| Formula | System | Functional | Remark | Quadrupole coupling C_Q of ¹¹⁵In [MHz] | Field-gradient asymmetry η |
|---|---|---|---|---|---|
| amorphous oxide of In and Ga in the atomic ratio 1:2 | In atom (bonded to 5 O; 3.86 Å from the defect) at an O vacancy holding two H (charge +2; as one H on metal and a hydroxyl; the missing O was bonded to 4 Ga; nearest metals Ga at 1.8 Å, Ga at 2.0 Å, Ga at 2.2 Å, Ga at 2.2 Å and Ga at 3.3 Å) | r2SCAN | such values missed their lab check, which had only other elements; a learned potential made the glass | -232 | 0.46 |